{"formula": "underdense amorphous InGaZnO₄ of density 5.53 g/cm³", "case": "In atom (bonded to 6 O; to 5 O without the defect; 2.77 Å from the defect) at interstitial H (charge +1; as a hydroxyl; nearest metals In at 2.7 Å, In at 2.8 Å, In at 3.0 Å, Ga at 3.2 Å and Ga at 3.3 Å)", "xc": "r2SCAN", "remark": "not checked against measurements; a learned potential made the glass; includes a lasting rearrangement of the glass; without the cell's charged background, about 0.2 eV higher per unit of positive charge; with the core hole its sign may differ", "initial-state In 1s binding-energy shift (relative to its element's mean in the defect-free film) [eV]": 0.10, "initial-state In 1s binding-energy shift (relative to the same atom without the defect) [eV]": -0.24}